Computed values

compound	space group	method	unscreened Drude plasma frequency ħω_p [eV]	unscreened plasma energy (minimum over polarisation directions) [eV]	lowest volume plasmon energy E_p [eV]	solar absorptance α_s (opaque) [%]	daylight transmittance of a 10 nm film [%]	spectral width of the indefinite-permittivity range [eV]
TaRhAu₂	#51	r²SCAN	3.49	1.46	11.71	42	19	0.00